Simulation summary

When a neutral oxygen-site vacancy (VO) in rutile tin(IV) oxide (24-atom cell, O-rich) is calculated with GGA-PBEsol, the defect formation energy is 4.12 eV.
We ran GGA-PBEsol on a neutral Ge-on-Ti antisite (site 1 of 2) in Ti2Pt2GeSi (R3m) (24-atom cell, from the pure elements) and found that its defect formation energy is 2.19 eV.
When a neutral carbon interstitial (C_i) in TiWAl6 (#12) (24-atom cell, from the pure elements) is calculated with PET-OMat-S (machine-learned potential), the defect formation energy is 1.42 eV.
We ran GGA-PBE on a neutral tellurium-on-sulfur antisite defect (TeS) in Zn3SSeTe (#156) (24-atom cell, from the pure elements) (remark: doubtful: it includes the strain energy of another functional's geometry) and found that its defect formation energy is 0.97 eV.
When a neutral zirconium-on-titanium antisite defect (ZrTi) in ordered Hf0.25Zr0.5Ti0.25N (#160) (32-atom cell, from the pure elements) is calculated with PET-MAD-S 1.6 (machine-learned potential), the defect formation energy is 0.03 eV.
When a neutral zinc-site vacancy (v_Zn) (next to 2 Ti, 2 V and 8 Zn) in TiVZn6 (#123) (32-atom cell, from the pure elements) is calculated with MACE-MPA-0 (machine-learned potential), the defect formation energy is 1.66 eV.
We ran r²SCAN on a neutral gold-on-copper antisite defect (AuCu) in L12 Cu3Au (#221) (32-atom cell, Cu-rich) and found that its defect formation energy is 0.37 eV.
When a neutral antimony-site vacancy (VSb) (site 3 of 5) in ordered In0.4Al0.6Sb (#8) (30-atom cell, from the pure elements) is calculated with PBE+D3(BJ) (remark: doubtful: it includes the strain energy of another functional's geometry), the defect formation energy is 3.24 eV.